Calculated properties

Task: estimate the r²SCAN result for cubic Ba2ZrPdO6 [Fm-3m, cubic].
Answer: static dielectric constant 24

Q: What does PBEsol give for orthorhombic HfPbGe2O8 [Cmm2, orthorhombic] (remark: doubtful)?
A: The relative permittivity εr (electronic contribution, averaged over directions) is 5.515, the lattice thermal conductivity at 300 K, averaged over x, y and z is 8.852 W m-1 K-1, the κl,avg (300 K, no isotope scattering) is 8.918 W m-1 K-1 and the orientationally averaged refractive index in the long-wavelength limit is 2.349.